DFT results

amorphous InGaZnO4 surface model (OH coverage = 6.9 nm⁻²), band of the wag of SiH2 bonded to N and O (mixed with the scissor of SiH2 bonded to N and O; one mode per cell) at the reacting site before the step O-H* + O-SiH2(NEt2)* → (O)2SiH2* + HNEt2 (earlier: SiH2(NEt2)2 binds at O-H and loses NEt2 as HNEt2), supercell cross-section 1.2 nm² by PBEsol (remark: not checked against measurements; one small patch, and a learned potential made the glass; rough, from few k-points) => infrared intensity (per cell, summed over both in-plane directions) 42 km/mol
α-cristobalite SiO2(101) surface with 4.9 single silanol groups per nm², band of the Si-O stretch of OH bonded to Si (mixed with the motion of the slab's own bonds; bend of OH bonded to Si; the higher in wavenumber of 2 such; 2 modes per cell) at the reacting site after the step O-SiH2I* + H2O → O-SiH2(OH)* + HI (earlier: SiH2I2 binds at O-H and loses I as HI), supercell cross-section 1.6 nm² by PBEsol (remark: not checked against measurements; the product may have lower forms) => infrared intensity (per cell, field normal to the surface) 95 km/mol
OH-terminated α-Al2O3(0001) with 15.3 bridging OH nm⁻², band of the bend of OH bonded to two Al (mixed with the antisymmetric Mo-F stretch of F bonded to Mo; the 7th highest in wavenumber of 7 such; one mode per cell) at the reacting site before the step O-H* + (O)2MoF4* → (O)3MoF3* + HF (earlier: MoF6 binds at O-H and loses F as HF, then the grafted group loses F as HF to another O-H), supercell cross-section 1.4 nm² by rev-vdW-DF2 (remark: not checked against measurements; less sure, as it couples to atoms that were held) => infrared intensity (per cell, field normal to the surface) 0.6 km/mol
amorphous HfO2 with 6.7 OH per nm², band of the torsion of OH bonded to Hf (mixed with the antisymmetric Hf-O stretch of OH bonded to two Hf; the lower in wavenumber of 2 such; one mode per cell), 1.2 nm² cell by PBEsol (remark: not checked against measurements; one small patch, and a learned potential made the glass; less sure, as it couples to atoms that were held) => infrared intensity (per cell, field normal to the surface) 37 km/mol
Ir(111) surface with a (2×2) overlayer of O in fcc hollows at 0.25 ML coverage, band of the C-H stretch of CH bonded to two C and Ru (the lower in wavenumber of 2 such; one mode per cell) at the reacting site after the step RuCp2 → C10H9Ru* + H* (RuCp2 dissociates at a C-H bond of a ring), supercell cross-section 1.0 nm² by PBEsol (remark: not checked against measurements; the product may have lower forms) => infrared intensity (per cell, field normal to the surface) 0.0 km/mol
OH/Si(111) at 1 ML coverage (one OH atop each surface Si), band of the O-H stretch of OH bonded to Si (8 modes per cell) at the reacting site before the step O-H* + HfCl4 → O-HfCl3* + HCl, supercell cross-section 1.2 nm² by r²SCAN+rVV10 (remark: not checked against measurements; an idealized termination) => infrared intensity (per cell, field normal to the surface) 130 km/mol
bare molybdenum (110) substrate, band of the torsion of CH3 bonded to C (3 modes per cell) at the reacting site after the step SiH3(NiPr2) → SiH3* + NiPr2*, supercell cross-section 1.1 nm² by rev-vdW-DF2 (remark: not checked against measurements; the product may have lower forms) => infrared intensity (per cell, field normal to the surface) 0.0 km/mol
β-Si3N4(10-10) with 4.5 NH2/nm² and 4.5 NH/nm², band of the symmetric N-H stretch of hydrogen-bonded NH2 bonded to Si (one mode per cell) at the reacting site after the step N-H* + HfCl4 → N-HfCl3* + HCl, supercell cross-section 1.3 nm² by PBEsol (remark: not checked against measurements; the product may have lower forms; rough, from few k-points) => infrared intensity (per cell, summed over both in-plane directions) 120 km/mol
bare ruthenium (0001) substrate, band of the antisymmetric Ru-O stretch of O bonded to two Ru (one mode per cell) at the reacting site after the step RuO4 → RuO3* + O*, supercell cross-section 1.0 nm² by PBEsol (remark: not checked against measurements; the product may have lower forms) => infrared intensity (per cell, field normal to the surface) 0.9 km/mol
bare AlN(10-10) surface with no adsorbates, band of the Si-N stretch of N bonded to three Al and Si (mixed with the symmetric Al-N stretch of N bonded to three Al and Si; skeletal bend at Al bonded to four N; one mode per cell) at the reacting site after the step SiMe3(NMe2) → SiMe3* + NMe2*, supercell cross-section 0.9 nm² by rev-vdW-DF2 (remark: not checked against measurements; the product may have lower forms) => infrared intensity (per cell, field normal to the surface) 37 km/mol
adsorbate-free anatase TiO2(101), band of the Mo-O stretch of O bonded to Mo and Ti (one mode per cell) at the reacting site before the step MoO2Cl* → MoO2* + Cl* (earlier: MoO2Cl2 dissociates at its bond to Cl), supercell cross-section 1.2 nm² by PBEsol (remark: not checked against measurements; rough, from few k-points) => infrared intensity (per cell, summed over both in-plane directions) 300 km/mol